Task: estimate the DFT-r2SCAN result for zirconium molybdenum nitride (ZrMoN) (P4/nmm).
Answer: shear modulus 145 GPa and Young's modulus (Y) 366 GPa

Q: What does r2SCAN+rVV10 give for HgSbP (P3m1)?
A: The shear modulus is 16 GPa and the Young's modulus (Y) is 43 GPa.

Q: What does DFT-r2SCAN give for the La-Y-Au compound LaYAu3 (P4/nmm)?
A: The shear modulus is 27 GPa and the Young's modulus (Y) is 74 GPa.

Task: estimate the DFT-r2SCAN result for Fe2AsS3 (Pm).
Answer: shear modulus 116 GPa and Young's modulus (Y) 273 GPa

Task: estimate the DFT-r2SCAN result for Y5Sb3 (P63/mcm).
Answer: shear modulus 41 GPa and Young's modulus (Y) 103 GPa

Task: estimate the DFT-r2SCAN result for the U-Pt-Al compound U2Pt3Al (P63/mmc).
Answer: shear modulus 78 GPa and Young's modulus (Y) 200 GPa

Q: What does r2SCAN+rVV10 give for Ba4As3 (I-43d)?
A: The shear modulus is 15 GPa and the Young's modulus (Y) is 39 GPa.

Q: What does r2SCAN+U give for Y2CrSbO7 (Imma)?
A: The shear modulus is 112 GPa and the Young's modulus (Y) is 281 GPa.

Q: What does DFT-r2SCAN give for the Mn-Ru compound Mn2Ru7 (P-3m1)?
A: The shear modulus is 103 GPa and the Young's modulus (Y) is 270 GPa.

Q: What does DFT-r2SCAN give for rubidium vanadium oxide (RbVO3) (Pbcm)?
A: The shear modulus is 14 GPa and the Young's modulus (Y) is 35 GPa.

Task: estimate the r2SCAN+rVV10 result for the Ca-Pt-Sn compound Ca2Pt2Sn3 (Cmcm).
Answer: shear modulus 36 GPa and Young's modulus (Y) 95 GPa

Task: estimate the DFT-r2SCAN result for the Sr-Au-Hg compound SrAu5Hg (I-4m2).
Answer: shear modulus 16 GPa and Young's modulus (Y) 46 GPa